Computed values

rhombohedral perovskite KNbO₃, uniaxially strained by -2.4% along [112̄0], zero transverse strain; GW (G₀W₀@PBE); theoretical smallest direct gap 4.384 eV
wurtzite CdS; BLYP; theoretical smallest direct gap 0.882 eV; vs experimental value: band gap = 2.5 eV (wurtzite)
Ga2AlP2As (P3m1), on the lattice of In2AlP2As; GGA-PBEsol (remark: doubtful: the gap is so narrow that the bands may be crossed or inverted); theoretical smallest direct gap 0.103 eV
trigonal scandium aluminum nitride (ScAlN₂) (P3̄m1); r2SCAN0; theoretical smallest direct gap 3.559 eV
monoclinic strontium silver lead oxide (SrAg₄PbO₄) (C2), (010) in-plane biaxial strain of +1.5%; HSE06; theoretical smallest direct gap 3.044 eV
CaZnO2 (P3m1); B3LYP+D4; theoretical smallest direct gap 3.693 eV
orthorhombic silver cadmium indium sulfide (AgCd₂InS₄) (Pmn2₁), same cell size and shape as AgCd₂GaS₄; HSE06@PBE; theoretical smallest direct gap 1.912 eV
LaTaO4 (P2/c), on the lattice of YTaO4; HSE06@PBE; theoretical smallest direct gap 6.221 eV
wurtzite AlP (P63mc), +1% biaxial strain in the (0001) plane; HSE06@PBE; theoretical smallest direct gap 3.051 eV; vs experimental value: unstrained AlP (zincblende, F-43m): smallest direct gap = 3.63 eV (4 K, optical)
hexagonal AgIO₃ (P6₃); GGA-PBE; theoretical smallest direct gap 1.701 eV; vs experimental value: AgIO3 (Pca21): band gap = 3.4 eV (approximate value)
SrCdPF (P4/nmm), on the lattice of BaCdPF; B3LYP; theoretical smallest direct gap 2.049 eV
cubic Na₄Br₃Cl (Pm3̄m), (001) in-plane biaxial strain of +2%; GW (G₀W₀@PBE); theoretical smallest direct gap 6.912 eV